binary-encounter-Bethe (BEB) theory on G0W0 levels//ωB97X-D3(BJ) run on gaseous Hf(allyl)(NMe2)3, name: (allyl)tris(dimethylamido)hafnium (remark: not checked against measurements) finished: Maxwellian-averaged ionization rate coefficient at an electron temperature of 2 eV = 2e-15 m³/s, Maxwellian-averaged ionization rate coefficient at an electron temperature of 3 eV = 1.2e-14 m³/s, Maxwellian-averaged ionization rate coefficient at an electron temperature of 5 eV = 6.5e-14 m³/s, Maxwellian-averaged ionization rate coefficient at an electron temperature of 10 eV = 3e-13 m³/s
r2SCAN molecular dynamics run on initially bare cubic TaN(100), then modified (added F: 2.6 per nm²), recoil ejection of F from the surface, single trajectory, topmost F bonded to 1 surface Ta atom and given 6.326 eV of kinetic energy along the outward normal, 0.77 nm² supercell, T = 0 K (remark: the fragment may still share charge with the slab where its flight was stopped) finished: F kinetic energy perpendicular to the surface at 6.99 fs = 5.00 eV, F kinetic energy perpendicular to the surface at 15.15 fs = 3.49 eV, F kinetic energy perpendicular to the surface at 23.18 fs = 2.60 eV, F kinetic energy perpendicular to the surface at 34.36 fs = 1.98 eV, F kinetic energy perpendicular to the surface at 46.91 fs = 1.65 eV
HSE06 on r2SCAN geometries run on amorphous InGaZnO4 (cooled at 270 K/ps), O atom (bonded to 2 In and 2 Zn; 3.71 Å from the defect) at an O vacancy with one H 3.0 Å away (charge -1; as H on metal; the missing O was bonded to 1 In, 1 Ga and 1 Zn; the metals nearest to the vacant site are Zn at 1.6 Å, In at 2.0 Å, Ga at 2.5 Å, Zn at 3.1 Å and Zn at 3.5 Å) (remark: such values missed their lab check; a learned potential made the glass; it may ionize in a larger cell; metals trap two of the electrons, and in HSE06 such forms are almost never as stable as charge +1; includes a lasting rearrangement of the glass) finished: ¹⁷O quadrupolar coupling constant C_Q = -2.89 MHz
rev-vdW-DF2 run on decomposition of surface-bound RhH(CO)4 to surface-bound Rh(CO)4 and H on Rh(111) already carrying 9.9 H adatoms per nm², slab cell with a surface area of 1.01 nm² finished: transition-state Rh–H bond length for the bond being broken = 2.14 angstrom, magnitude of the TS imaginary frequency with the slab atoms held fixed = 432 cm-1, total net Bader charge of the adsorbed species in the TS geometry = -0.37 e, change in forward activation energy on including zero-point energy = -0.04 eV
r2SCAN run on cubic boron arsenide, Si_{B}-Si_{B} complex, lowest-energy configuration for each charge state (remark: the pair may not be bound; not checked against measurements) finished: V_rel (q = +2, E_F = VBM) = 28.7 Å^3, V_rel (q = +2, E_F = CBM) = 26.5 Å^3, (dE_f/dε_∥)_min over orientations, (001) biaxial strain, tension positive, q = +2, E_F = E_VBM = -392 meV/%, maximum dE_f/dε over defect orientations for biaxial tensile strain in the (001) plane, q = +2, E_F at the VBM = -380 meV/%, strain derivative of the defect formation energy for uniaxial stress along [110] (tensile strain positive), charge state +2, E_F at the VBM, minimum over defect orientations = -195 meV/%, maximum strain derivative of the defect formation energy over orientations, uniaxial tension along [110], charge state +2, Fermi level at the VBM = -179 meV/%
PBEsol run on clean Mo(110), band of the in-plane vibration of H bonded to three Mo (the higher in wavenumber of 2 such; one mode per cell) at the reacting site before the step Et* + H* → C2H6 (earlier: C2H6 dissociates at a bond to H), 1.1 nm² per periodic cell (remark: such values missed their lab check in r2SCAN+rVV10) finished: ν̃_harm = 886 cm-1
HSE06-D3(BJ)//r2SCAN+rVV10 run on amorphous-phase HfO2, θ(F) = 6.7 nm⁻², ligand transfer F* + SiCl(CH3)3 → Cl* + SiF(CH3)3, which hands Cl to a top Hf atom (originally bonded to 5 F and 1 O), 1.19 nm² slab cell (remark: not checked against measurements; one patch of a glass that a learned potential made; the surface is metastable, as it has a lower form) finished: energy of the deepest minimum found relative to the separated reactants = -1.39 eV, E(separated products) − E(most strongly bound state found) = 1.22 eV
r2SCAN+rVV10 on r2SCAN geometries run on extra Rh atom in PSG with P:Si = 1:8, q = -1, E_F = E_g/2 above the VBM, average of the lowest-energy sites of all cells (remark: not checked against measurements; the glass is a bond-switching model) finished: solution energy relative to bulk Rh = 4.19 eV, solution energy relative to a free Rh atom = -1.60 eV